Computed values

DFT (PBEsol) gives BaSrZrTiO6 in No. 216 (at 5 GPa) a static dielectric constant of 103.
revPBE predicts that a sheet of ZrPtS2Se2 (+3% uniaxial strain in its plane, at right angles to a shortest lattice vector, other dimensions held) (remark: doubtful) has a hole mass (harmonic mean over directions) of 0.375 m_e.
DFT (r2SCAN) gives RhAl5 in No. 167 a density of states within about 0.4 eV of the Fermi level of 0.403 states/eV per atom.
DFT (PBEsol) gives karrooite (magnesium dititanate) in No. 63 (+1% biaxial strain in the (100) plane) (remark: doubtful) a hole mass (harmonic mean over directions) of 1.092 m_e.